First-principles data

1. tetragonal Ag7RbS4 (No. 85): r2SCAN, of the electrons alone, at long wavelengths n 2.760, birefringence Δn 0.165